First-principles data

HSE06 on r2SCAN geometries run on amorphous 2:1:1 indium-gallium-zinc oxide, Zn atom (neighbours O at 1.94, 2.05, 2.16 and 2.19 Å; H at 1.66 Å; nearest metal In at 3.09 Å; 1.66 Å from the defect) at an O vacancy holding one H (charge -1; as H on metal; the missing O was bonded to 1 In, 1 Ga and 1 Zn; nearest metals Ga at 1.5 Å, In at 1.8 Å, Zn at 2.1 Å, In at 3.6 Å and In at 3.6 Å) (remark: such values missed their lab check; a learned potential made the glass; it may ionize in a larger cell; metals trap two of the electrons, and in HSE06 such forms are almost never as stable as charge +1) finished: ⁶⁷Zn quadrupole coupling constant (C_Q) = -28.8 MHz, EFG asymmetry parameter η = 0.85
r2SCAN with semicore states run on amorphous Ga-Zn-O with Ga:Zn = 1:2, Zn atom (bonded to 4 O at 1.96 to 2.03 Å), defect-free, melt-quenched sample 4 (remark: such values missed their lab check; a learned potential made the glass) finished: ⁶⁷Zn quadrupole coupling constant (C_Q) = -13.7 MHz
r2SCAN run on amorphous Ga-Zn oxide (Ga:Zn = 1:1), Zn atom (bonded to 4 O; 3.96 Å from the defect) (the higher in coupling of 2 such) at an O vacancy holding one H (charge +1; as H on metal; the missing O was bonded to 3 Ga; nearest metals Ga at 1.9 Å, Ga at 2.4 Å, Ga at 2.8 Å, Zn at 2.9 Å and Zn at 3.4 Å) (remark: such values missed their lab check; a learned potential made the glass; the sign means little, as η is near 1) finished: ⁶⁷Zn quadrupole coupling constant (C_Q) = -13.0 MHz, EFG asymmetry parameter η = 0.91
HSE06 on r2SCAN geometries run on amorphous 5:1:6 indium-gallium-zinc oxide, Zn atom (bonded to 4 O; 3.71 Å from the defect) at an O vacancy (charge +2; the missing O was bonded to 1 In and 3 Zn; nearest metals Zn at 2.2 Å, In at 2.3 Å, Zn at 2.3 Å, Zn at 2.9 Å and Zn at 3.7 Å) (remark: such values missed their lab check; a learned potential made the glass; includes a lasting rearrangement of the glass) finished: ⁶⁷Zn quadrupole coupling constant (C_Q) = -22.2 MHz
r2SCAN run on amorphous Ga-Zn-O with Ga:Zn = 1:5, Zn atom (bonded to 4 O; 3.19 Å from the defect) at interstitial H (charge -1; as H on metal; nearest metals Zn at 1.6 Å, Zn at 1.6 Å, Zn at 2.8 Å, Zn at 2.9 Å and Zn at 3.2 Å) (remark: such values missed their lab check; a learned potential made the glass; usually not the lowest form at this charge; includes a lasting rearrangement of the glass) finished: ⁶⁷Zn quadrupole coupling constant (C_Q) = -14.8 MHz, EFG asymmetry parameter η = 0.56
LAK on r2SCAN geometries run on amorphous In-Zn-O with In:Zn = 1:3, Zn atom (bonded to 4 O at 1.90 to 2.13 Å), defect-free, melt-quenched sample 5 (remark: such values missed their lab check; a learned potential made the glass) finished: ⁶⁷Zn quadrupole coupling constant (C_Q) = 26.2 MHz
LAK on r2SCAN geometries run on amorphous In-Zn-O with In:Zn = 1:5, Zn atom (bonded to 4 O; 3.96 Å from the defect) at interstitial H (charge +1; as a hydroxyl; nearest metals Zn at 2.3 Å, Zn at 2.4 Å, Zn at 2.5 Å, Zn at 2.5 Å and Zn at 2.8 Å) (remark: such values missed their lab check; a learned potential made the glass) finished: ⁶⁷Zn quadrupole coupling constant (C_Q) = 23.4 MHz
HSE06 on r2SCAN geometries run on amorphous In-Zn-O with In:Zn = 1:2, Zn atom (bonded to 4 O; 2.84 Å from the defect) at an O vacancy holding two H (charge +2; as one H on metal and a hydroxyl; the missing O was bonded to 2 In and 2 Zn; nearest metals Zn at 1.9 Å, In at 2.4 Å, Zn at 2.7 Å, In at 2.7 Å and Zn at 3.1 Å) (remark: such values missed their lab check; a learned potential made the glass) finished: ⁶⁷Zn quadrupole coupling constant (C_Q) = 19.7 MHz